{"formula": "Ir2Rh", "sg": "P4/mmm", "xc": "r²SCAN", "lattice constant a [Å]": 2.707, "lattice constant c [Å]": 11.49, "density [g/cm³]": 19.21, "mean distance to the nearest neighbour [Å]": 2.702, "shortest distance between two atoms [Å]": 2.699}